DFT results

| formula | space group | method | energy of formation [eV/atom] |
|---|---|---|---|
| NbPt3S6Se2 | P3m1 | r²SCAN+D3(BJ) | -0.7 |